First-principles data

BeNiF6 (space group Pbca) by r²SCAN+rVV10 -> cell volume per atom 12.0 A^3/atom
Bi23MoAs8Te23Se (space group P1) by r²SCAN+rVV10 -> E_f -0.12 eV per atom
La23RuO24(O2)12 (space group Pm) by r²SCAN (remark: the magnetic order is undecided) -> maximum local moment m_max 2.97 Bohr magnetons, μ_0M_s 0.05 T, energy change from FM to the most stable non-FM ordering 0.0 meV per magnetic atom
Si3B2N6 (space group I-43m) by HSE06 -> theoretical minimum direct band gap 5.11 eV
TaCoSi (space group Pnma) by r²SCAN -> G 150 GPa, Young's modulus of elasticity 377 GPa
(001) orthorhombic CsCa2Cl5 surface (space group Cmmm) by r²SCAN+rVV10 -> surface formation energy 0.36 J/m2
ZrAu (space group P4mm) by r²SCAN -> G 40 GPa, Young's modulus of elasticity 109 GPa
(001) tetragonal Ba3Ta2O7 surface (space group I4/mmm), slab: large by r²SCAN -> r²SCAN adsorption energy of H -0.46 eV